Computed values

When AuCAs (space group Pm) is calculated with r2SCAN+rVV10, the density is 9.66 g/cm³, the energy above competing phases is 42 meV/atom, the cohesive energy is 4.83 eV/atom and the states at Fermi level is 0.14 per eV per atom.
We ran r2SCAN+rVV10 on PtV2Te3 (space group R-3m, #166) and found that its formation energy is -0.4 eV per atom.